Within rev-vdW-DF2, NH2NH on NH-precovered Rh(211) (9.4 NH/nm²) (cell cross-section 1.07 nm^2) is found to have a d(N_ads–Rh_surf), shortest of 2.04 Å, a largest N-H bond length inside the adsorbate of 1.03 Å and a N–N bond length in the adsorbate of 1.43 Å.